We ran ωB97M-V/SMD//B3LYP-D4 on aqueous Si-Ge scission with HF₂⁻ as the etching species (Si(GeH₃)(OH)₂-GeH₃ cluster for SiGe) (1 extra explicit H2O, etchant concentration 1 mol/L, stepwise via adduct) (remark: this method missed its lab check; with so few waters the barrier may be far off; ωB97M-V's barriers for Ge and SiGe are far above those from measured etch rates) and found that its ΔE‡_elec(gas) contribution to ΔG‡ (25 °C) is -106.1 kJ/mol, its continuum solvation term of the activation Gibbs energy ΔG‡ at 25 °C is 90.2 kJ/mol, its contribution of the zero-point energy change to the free energy of activation at 25 °C is 9.9 kJ/mol, its thermal enthalpy term ΔH‡_therm of the Gibbs energy of activation at 25 °C is -1.4 kJ/mol and its entropy correction (-TΔS) to the Gibbs activation energy at 25 °C is 52.5 kJ/mol. We ran harmonic transition-state theory on r2SCAN+rVV10//rev-vdW-DF2 on the reaction SiCH3* + H* → CH4* + Si* on Mo/Si-terminated tetragonal MoSi2(110) (remark: the same calculation in rev-vdW-DF2 missed its lab check on barriers) and found that its log10 of the forward rate constant in s⁻¹ at 200 °C, per site at unit coverages is -13.6, its log10 of the forward rate constant in s⁻¹ at 300 °C, per site at unit coverages is -9.0, its log10 of the forward rate constant in s⁻¹ at 400 °C, per site at unit coverages is -5.8 and its log10 of the reverse rate constant in s⁻¹ at 300 °C, per site at unit coverages is -8.2. When the reaction Te-O + NH3 → Te-NH2 + H-O of one molecule with one Te-O bond in TeO₂ (amorphous) (for cleavage of one 1.95 Å bond selected for a low transition-state energy, where the attacked Te has 4 O neighbors and the departing O has 2 Te neighbors, with an Te–O–Te angle of 134°) is calculated with PBE0-D3(BJ) on r2SCAN+rVV10 geometries (remark: the same calculation in r2SCAN+rVV10 missed its lab check on reaction energies; a learned potential made the glass; other bonds change too), the reaction energy ΔE referenced to the isolated molecule and the bare glass, negative if favorable is 0.00 eV. When Al(Me-amd)(CH3)2 adsorbed on Al/Rh-terminated RhAl(110) (Me-amd: N,N'-dimethylacetamidinate) is calculated with rev-vdW-DF2 (remark: this method missed its lab check on binding energies), the harmonic Gibbs free energy of adsorption at 10 Pa and 200 °C is 0.00 eV and the harmonic Gibbs free energy of adsorption at 10 Pa and 300 °C is 0.34 eV. We ran LAK on r2SCAN geometries on the O atom (of those within 4 Å) whose 1s level changes most at an O vacancy holding one H (charge -1; with two electrons trapped on metals) in amorphous In-Zn oxide (In:Zn = 1:2) (remark: such values missed their lab check; a learned potential made the glass; most sites may ionize in a larger cell; some sites include a lasting rearrangement of the glass; most sites are probably less stable than at charge +1) and found that its mean absolute ¹⁷O NQCC (C_Q) of 24 oxygen sites is 2.89 MHz, its lower end of the range of ¹⁷O C_Q magnitudes across 24 sites is 1.38 MHz, its upper end of the range of ¹⁷O C_Q magnitudes across 24 sites is 5.01 MHz, its variability (1 SD) in the magnitude of the ¹⁷O QCC (C_Q) across 24 sites is 1.09 MHz, its average magnitude of C_Q = e²qQ/h for ¹⁷O over the 3 sites with a bonding environment of 2 In and 1 Zn is 4.41 MHz and its average magnitude of C_Q = e²qQ/h for ¹⁷O over the 7 sites with a bonding environment of 2 In and 2 Zn is 2.43 MHz. When the etch reaction LaF3(s) + 3 CH3SH(g) → La(SCH3)3(g) + 3 HF(g) of solid LaF₃ (P-3c1) is calculated with RPBE//r2SCAN+rVV10 (remark: only r2SCAN+rVV10 has a lab check's verdict), the overall reaction energy per atom removed is 5.38 eV. We ran DD-PBE0 on HSE06 geometries on the (Si_{La} + Ge_{La}) complex in hexagonal La₂O₃ (charge +1, spin 1/2, about C1 symmetry, nucleus: Ge with 3 O at 1.80 to 1.87 Å, part of the defect and with the most spin) (remark: this charge is never the stable one; the isotropic part lacks core polarization) and found that its isotropic ⁷³Ge hyperfine constant is -609 MHz and its uniaxial part (A∥ − A_iso)/2 of the Ge-73 hyperfine tensor is -19.3 MHz. When the (V_{O} + V_{O}) complex in zircon-type ZrSiO₄ (charge +1, spin 1/2, about C2v symmetry, nucleus: Si with 4 O at 1.63 to 1.65 Å, 5.47 Å from the atom with the most spin, mean of 2 alike) is calculated with HSE (remark: the isotropic part lacks core polarization), the isotropic hyperfine interaction with the ²⁹Si nucleus is -11.3 MHz and the anisotropic HF interaction constant b for ²⁹Si (defined by A∥ = a + 2b) is -0.46 MHz. We ran r2SCAN+rVV10 on the etch step (*N)2SiF2 + HF(g) + HF(g) → (*N)SiF3 + *NH + HF(g) (HF breaking the Si-N back bond, with a second HF as the proton's relay; once the site has reacted with 1 HF) on β-Si₃N₄(101̄0) with NH₂ and NH coverages of 4.5 and 4.5 nm⁻² (periodic slab with a lateral area of 1.32 nm²) and found that its E_HOMO (slab, before reaction, vs. vacuum) is -4.94 eV, its position of the slab's lowest empty level prior to reaction, with the vacuum level set to zero is -0.83 eV and its change in outward dipole moment per cell from the initial surface to the transition state is -0.41 e Å. We ran ωB97X-D3(BJ) on the WBr₅ + HI → WBr₄I + HBr protolysis transition state in the gas phase (along the doublet reaction coordinate) and found that its unsigned imaginary frequency νi is 564 1/cm, its Hirshfeld charge of the first reactant fragment is -0.05 e and its summed atomic spin populations Σρ_spin of the reactant 1 fragment is 0.98. When silver diffusion via vacancies in Mo₃Si (Pm3̄n) (substitutional on the Mo site, paired with a Mo vacancy, chemical potentials limited by the elemental phases or spontaneous vacancy formation, competing compounds neglected) is calculated with optB86b-vdW on r2SCAN geometries (remark: the same calculation in r2SCAN missed its lab check; an upper bound; diffusion in real samples may be far faster), the activation energy for diffusion including vacancy formation in the molybdenum-rich limit is 3.91 eV and the activation energy for diffusion including vacancy formation in the silicon-rich limit is 3.50 eV. When the band of the C-H stretch of CH3 bonded to N (one mode per cell) at the reacting site after the step Hf(NMe2)4 → Hf(NMe2)3* + NMe2* on clean GaN(101̄0) (lateral cell size 1.0 nm²) is calculated with GGA-PBEsol (remark: the product may have lower forms), the average bond length for the stretching mode is 1.103 Å.